Calculated properties

single Co adatom on the Pt(111) surface; DFT (PBEsol) (remark: the same calculation in r2SCAN+rVV10 missed its lab check on barriers); hopping diffusion barrier in the easiest direction 0.232 eV
InGaZnO4 (amorphous, low density, 4.75 g/cm³), Zn atom (bonded to 4 O at 1.82 to 2.17 Å), defect-free, quenched sample 8; HSE06 on r²SCAN geometries (remark: such values missed their lab check; a learned potential made the glass); quadrupole coupling C_Q of ⁶⁷Zn -37.2 MHz
clean (111) surface of iridium, N atom (bonded to N, and to Ir of the surface) of intact adsorbed N2O, coverage 0.98 per nm²; RPBE ΔSCF on r²SCAN+rVV10 geometries (remark: not checked against measurements; at best metastable, as a reacted form is lower); core-level N 1s binding-energy shift (relative to N bonded to N in gaseous N2O, after adding the adsorbate-free surface's work function) -5.51 eV
unsupported 6-cation-layer ZrO2 (010) slab cleaved from the monoclinic P21/c phase, at +1.5% biaxial strain, bare; r²SCAN+rVV10 (remark: the same calculation in HSE06 missed its lab check; the k-mesh can miss a band edge); ionisation energy (from the bulk band edge, mean of both faces) 8.04 eV
gas-phase dissociative ionization e⁻ + Hhfac → CF3CCHC(O)CF3 + OH⁺ + 2 e⁻, parent molecule: hexafluoroacetylacetone (enol); ωB97M-V//ωB97X-D3(BJ); thermochemical threshold energy at 0 K 18.21 eV
bare molybdenum(110), reaction Mo(NtBu)2(NMe2)2 → Mo(NtBu)(NMe2)2* + NtBu* (Mo(NtBu)2(NMe2)2 = bis(tert-butylimido)bis(dimethylamido)molybdenum) at a full inhibitor layer of acetic acid (bound by AcOH → C2H3O* + O* + ½ H2; 3.9 per nm²), less one molecule per cell,, 1.54 nm² cell; rev-vdW-DF2//r²SCAN+rVV10 (remark: not checked against measurements; from a constrained structure, not a true saddle; the inhibitors move aside, over an unknown barrier); transition-state energy (relative to the separated reactants) 0.83 eV; activation barrier (from the adsorbed state) 1.89 eV; shift of the transition-state energy by the inhibitor (inhibited less uninhibited surface, each at its best site) 5.03 eV
180° domain boundary on (10-10) in wurtzite Al0.926Mg0.037Hf0.037N, the zigzag inversion boundary IDB*, one random arrangement of 216 sites; r²SCAN+rVV10; lattice constant a (of a single domain) 3.131 Å; lattice constant c (of a single domain) 4.993 Å
the gas-phase reaction InMe(NMe2)2 → In(NMe2)2 + Me; PBE0-D3(BJ) (remark: not checked against measurements); bond dissociation enthalpy at 298 K 247.4 kJ/mol; reaction entropy at 298 K and 1 bar 142 J/(mol K)
initially bare anatase TiO2(101), after replacing 1.7 O per nm² by S, reaction O(surface) + H2S(g) → S(surface) + H2O(g), 1.16 nm² cell; HSE06//r²SCAN+rVV10 (remark: not checked against measurements); mean reaction energy (from zero up to this coverage) 0.23 eV; mean reaction energy (from 0.9 per nm² up to this coverage) 0.22 eV
bare Cu2O(111), surface Cu atom (bonded to O; 2.8 Å below the adsorbate-free surface's top heavy atom) beside the adsorbed product of the step HfCl4 → HfCl3* + Cl*, coverage 0.81 per nm²; r²SCAN ΔSCF on r²SCAN+rVV10 geometries (remark: its lab check passed, but had no case like this; another termination may be more stable; the surface is metastable, as it has a lower form; the product may have lower forms; less sure, as electrons probably drifted into a level that the hole pulls down; less sure for a transition metal in a compound); core-level Cu 2p3/2 binding-energy shift (relative to the substrate's own line) 0.01 eV; final-state (screening) part of the Cu 2p3/2 shift (relative to the substrate's own line) 0.06 eV
alpha-quartz silicon(IV) oxide, H–H defect pair (H_i–H_i), charge -1, spin 1/2, about C2 symmetry, nucleus: O with 2 Si at 1.58 to 1.69 Å, 2.61 Å from the atom with the most spin, mean of 2 alike; PBEsol on HSE06 geometries (remark: this charge is never the stable one); isotropic ¹⁷O hyperfine coupling a -5.17 MHz; axial ¹⁷O hyperfine coupling b (A∥ = a + 2b) -3.78 MHz; quadrupole coupling eQVzz/h of ¹⁷O -5.10 MHz; net spin on the atom (in its Voronoi cell) 0.024 electrons
single Ru adatom on the Ag(111) surface; RPBE (remark: the same calculation in r2SCAN+rVV10 missed its lab check on metal adatoms); adsorption energy from the free atom (negative if bound) -1.958 eV